Computed values

Formula	Space group	Method	Formation energy per atom [eV/atom]
delafossite AgScO2	R-3m	HSE06	-2.39